Calculated properties

Within r2SCAN meta-GGA, CaP$_{2}$N$_{4}$ in Cc, monoclinic is found to have a frequency of the strongest IR mode of 1071 cm⁻¹, an IR intensity of the most intense mode of 1745 km/mol, a ΣI_IR of 9356 km/mol and a maximum polar-mode LO frequency ω$_{LO}$ of 1246 cm⁻¹.
VP$_{2}$S$_{6}$ in P1, triclinic was studied in r2SCAN+rVV10 and HSE06, where its frequency of the strongest IR mode equals 583 cm⁻¹, its IR intensity of the most intense mode equals 1161 km/mol, its ΣI_IR equals 5824 km/mol and its maximum polar-mode LO frequency ω$_{LO}$ equals 620 cm⁻¹.
In experiments on SiC (3C, F-43m), the zone-centre LO phonon is 972 cm⁻¹ (bulk value). Within r2SCAN meta-GGA, 14H-silicon carbide is found to have a frequency of the strongest IR mode of 800 cm⁻¹, an IR intensity of the most intense mode of 1666 km/mol, a ΣI_IR of 2583 km/mol and a maximum polar-mode LO frequency ω$_{LO}$ of 978 cm⁻¹.
Sr$_{3}$Ga$_{3}$SbSi$_{2}$O$_{14}$ in P321, trigonal was studied in r2SCAN meta-GGA, where its frequency of the strongest IR mode equals 878 cm⁻¹, its IR intensity of the most intense mode equals 2155 km/mol, its ΣI_IR equals 14005 km/mol and its maximum polar-mode LO frequency ω$_{LO}$ equals 1032 cm⁻¹.
Within r2SCAN+rVV10 and r2SCAN, Cs2Sn2O3 in Pnma is found to have a frequency of the strongest IR mode of 519 cm⁻¹, an IR intensity of the most intense mode of 1260 km/mol, a ΣI_IR of 3590 km/mol and a maximum polar-mode LO frequency ω$_{LO}$ of 648 cm⁻¹.
Within r2SCAN and HSE06, YMg$_{2}$Cr$_{3}$S$_{8}$ in R$\bar{3}$m, rhombohedral is found to have a frequency of the strongest IR mode of 366 cm⁻¹, an IR intensity of the most intense mode of 1308 km/mol, a ΣI_IR of 5540 km/mol and a maximum polar-mode LO frequency ω$_{LO}$ of 405 cm⁻¹.
Ca$_{2}$NH (calcium nitride hydride) in Fd$\bar{3}$m, cubic was studied in r2SCAN meta-GGA, where its frequency of the strongest IR mode equals 335 cm⁻¹, its IR intensity of the most intense mode equals 3476 km/mol, its ΣI_IR equals 6371 km/mol and its maximum polar-mode LO frequency ω$_{LO}$ equals 839 cm⁻¹.
CsGaUO$_{2}$(PO$_{4}$)$_{2}$ in P$\bar{1}$, triclinic was studied in r2SCAN meta-GGA, where its frequency of the strongest IR mode equals 1077 cm⁻¹, its IR intensity of the most intense mode equals 2448 km/mol, its ΣI_IR equals 10482 km/mol and its maximum polar-mode LO frequency ω$_{LO}$ equals 1180 cm⁻¹.